Computed values

HSE06 on r2SCAN geometries predicts that interstitial Rh in amorphous Na₂Si₂O₅ (averaged over cells with only the lowest-energy site of each counted) (remark: not checked against measurements; a learned potential made the glass) has a transition level above valence band (+3/+2) of 0.53 eV, a transition level above valence band (+2/+1) of 2.55 eV and a transition level above valence band (+1/-1) of 3.84 eV.

r2SCAN predicts that N on O's site in amorphous Ga-Zn oxide (Ga:Zn = 1:2) (at an O site originally bonded to Ga at 1.85 Å, Zn at 2.01 Å, Zn at 2.01 Å, Zn at 2.10 Å) (remark: a learned potential made the glass; not checked against measurements, and a related check on crystals missed; one site in one model; may include the glass's own relaxation) has a transition level above valence band (+1/-1) of 0.27 eV.

r2SCAN gives a Sb-on-Ga substitution in beta-Ga₂O₃ in C2/m (Ga site, CN = 6 (O), d_avg = 2.00 Å, M = 0 μB (q = +2), 1 μB (q = +1)) (remark: one charge is never the lowest (negative U); this method missed its lab check) a transition level above valence band (+2/+1) of 2.80 eV and a transition level below conduction band (+2/+1) of 0.23 eV.

HSE06 gives an Al–S defect pair (Al_Si–S_Si) in diamond cubic Si (lowest-energy configuration for each charge state) a transition level above valence band (+1/0) of 0.90 eV, a pressure coefficient of the transition level's height above the valence band (+1/0) of 8 meV/GPa and a pressure coefficient of the transition level's depth below the conduction band (+1/0) of -26 meV/GPa.

HSE06 predicts that a complex of a P-on-Si substitution and a vanadium-on-Si substitution in 4H-SiC in P6₃mc (lowest-energy configuration for each charge state) (remark: the pair may not be bound; not checked against measurements) has a transition level above valence band (+2/+1) of 0.54 eV, a pressure coefficient of the transition level's height above the valence band (+2/+1) of 10 meV/GPa and a pressure coefficient of the transition level's depth below the conduction band (+2/+1) of -8 meV/GPa.

HSE06 predicts that Ag on Zn's site next to a vacancy of Zn in wurtzite ZnO in P63mc (net spin 2 μB at charge +1 and 1 μB at charge 0) (remark: the spin is unsure) has a transition level above valence band (+1/0) of 0.21 eV and a transition level below conduction band (+1/0) of 2.33 eV.

HSE06 predicts that a vacancy–H defect pair (V_Si–Hᵢ) in beta-Si₃N₄ in P6₃/m (total spin moment of 1 μB in the -2 charge state and 0 μB in the -3 charge state) (remark: one charge is never the lowest (negative U)) has a transition level above valence band (-2/-3) of 2.31 eV and a transition level below conduction band (-2/-3) of 3.46 eV.

HISS predicts that a Ge-on-La substitution in hexagonal La₂O₃ (total spin moment of 1 μB in the 0 charge state and 0 μB in the -1 charge state, with a metastable structure in the 0 charge state) (remark: one charge is never the lowest (negative U); this method missed its lab check) has a transition level above valence band (0/-1) of 2.97 eV and a transition level below conduction band (0/-1) of 2.92 eV.

HSE06 on r2SCAN geometries predicts that an extra Ir atom in borosilicate glass with four B to 15 Si (averaged over cells with only the lowest-energy site of each counted) (remark: not checked against measurements; the glass is a bond-switching model) has a transition level above valence band (+2/+1) of 1.94 eV, a transition level above valence band (+1/0) of 3.24 eV and a transition level above valence band (0/-1) of 5.17 eV.

HSE06 predicts that a K-on-Cd substitution in ordered Mg₀.₇₅Cd₀.₂₅Te in P4̄3m (alloy with an ordered atomic arrangement) (remark: spin-orbit coupling matters here, and is left out; not converged with the cell's size; a lower state may be missing; a charge may not be stable; the host's gap may be too narrow; not checked against measurements) has a transition level above valence band (+1/0) of 0.05 eV and a transition level below conduction band (+1/0) of 2.70 eV.

r2SCAN predicts that Pd on In's site in zinc-blende InP in F-43m (net spin 3 μB at charge 0 and 2 μB at charge -1) (remark: the spin is unsure; this method missed its lab check) has a transition level above valence band (0/-1) of 0.54 eV and a transition level below conduction band (0/-1) of 0.49 eV.

r2SCAN+rVV10 gives In on S's site in free-standing monolayer 1T-HfS2 (remark: such values missed their lab check) a transition level above valence band (+2/+1) of 0.92 eV, a transition level below conduction band (+2/+1) of 0.71 eV and a transition level relative to the vacuum level (+2/+1) of -5.79 eV.

r2SCAN with HSE06 band edges predicts that interstitial Co in normal spinel MgAl₂O₄ (remark: a lower state may be missing; less sure for a partly filled d or f shell; the host's gap may be too narrow) has a transition level above valence band (+2/+1) of 3.81 eV, a transition level below conduction band (+2/+1) of 3.37 eV, a transition level above valence band (+1/0) of 6.04 eV, a transition level below conduction band (+1/0) of 1.14 eV, a transition level above valence band (0/-1) of 6.60 eV and a transition level below conduction band (0/-1) of 0.58 eV.

r2SCAN predicts that Tc on Si's site in α-quartz SiO2 in P3221 (net spin 4 μB at charge -1 and 3 μB at charge -2) (remark: this method missed its lab check) has a transition level above valence band (-1/-2) of 6.21 eV and a transition level below conduction band (-1/-2) of 0.40 eV.

r2SCAN gives tantalum interstitial in methylated silica glass (SiCOH) with two methyls per three silicon atoms (averaged over cells with only the lowest-energy site of each counted) (remark: not checked against measurements; the glass is a bond-switching model) a transition level above valence band (+2/+1) of 1.49 eV and a transition level above valence band (+1/0) of 3.39 eV.

HSE06 predicts that a Mg–Nb defect pair (Mg_Zr–Nb_Zr) in monoclinic ZrO₂ (lowest-energy configuration for each charge state) (remark: the pair may not be bound; not checked against measurements) has a transition level above valence band (-2/-3) of 4.89 eV, a pressure coefficient of the transition level's height above the valence band (-2/-3) of 24 meV/GPa and a pressure coefficient of the transition level's depth below the conduction band (-2/-3) of -28 meV/GPa.

PBEsol on r2SCAN geometries predicts that an extra Ca atom in borosilicate glass with four B to 15 Si (averaged over cells with only the lowest-energy site of each counted) (remark: not checked against measurements; the glass is a bond-switching model) has a transition level above valence band (+2/0) of 3.07 eV.

G₀W₀@r2SCAN + r2SCAN relaxation energies gives interstitial Zn in rhombohedral LaAlO₃ (remark: a lower state may be missing; r2SCAN misplaces the host's 4f levels; the host's gap may be too narrow; not converged with the cell's size; not checked against measurements) a transition level above valence band (+2/+1) of 4.69 eV.

r2SCAN with HSE06 band edges gives a W-on-Ga substitution in luzonite Ga₀.₇₅Al₀.₂₅As (alloy with an ordered atomic arrangement) (remark: spin-orbit coupling matters here, and is left out; less sure for a partly filled d or f shell) a transition level above valence band (+1/0) of 0.98 eV, a transition level below conduction band (+1/0) of 0.69 eV, a transition level above valence band (0/-1) of 1.51 eV and a transition level below conduction band (0/-1) of 0.16 eV.

HSE06 predicts that an As-on-O substitution in α-quartz GeO₂ (remark: not converged with the cell's size; an unsure finite-size correction; the host's gap may be too narrow; not checked against measurements) has a transition level above valence band (+5/+3) of 1.78 eV and a transition level below conduction band (+5/+3) of 3.80 eV.

G₀W₀@r2SCAN + r2SCAN relaxation energies gives Ti on C's site in Si2CN4 in Aea2 (remark: less sure for a partly filled d or f shell; the host's gap may be too narrow; not converged with the cell's size; not checked against measurements) a transition level above valence band (+1/0) of 2.20 eV.

r2SCAN with HSE06 band edges gives a W-on-Zr substitution in ordered Hf₀.₅Zr₀.₅O₂ in P1̄ (alloy with an ordered atomic arrangement) (remark: spin-orbit coupling matters here, and is left out; less sure for a partly filled d or f shell; a charge may not be stable; an unsure finite-size correction; the carriers may be the host's own; the host's gap may be too narrow) a transition level above valence band (-3/-4) of 5.26 eV and a transition level below conduction band (-3/-4) of 0.12 eV.

r2SCAN+rVV10+SOC gives (CH₃)_Te in free-standing monolayer 2H-MoTe₂ (remark: the same atoms are lower as another defect; such values missed their lab check) a transition level above valence band (-1/-2) of 1.66 eV, a transition level below conduction band (-1/-2) of -0.62 eV and a transition level relative to the vacuum level (-1/-2) of -3.29 eV.

DD-r2SCAN gives O on C's site next to Sn on C's site in C in Fd-3m (in its lowest form at each charge) a transition level above valence band (+1/0) of 1.72 eV, a pressure coefficient of the transition level's height above the valence band (+1/0) of -2 meV/GPa and a pressure coefficient of the transition level's depth below the conduction band (+1/0) of 7 meV/GPa.